PBEsol ΔSCF on r2SCAN+rVV10 geometries predicts that a surface Ni atom (bonded to 4 Si, and to Cl and Ta of the adsorbate; 0.3 Å above the adsorbate-free surface's top heavy atom) beside intact adsorbed TaCl5 on bare NiSi(010), in the setting Pnma, whose b is the shortest axis (coverage 0.89 per nm²) (remark: its lab check passed, but had no case like this; the thin slab distorts; the surface is metastable, as it has a lower form; at best metastable, as a reacted form is lower) has a core-level Ni 2p3/2 binding-energy shift (relative to the substrate's own line) of -0.55 eV.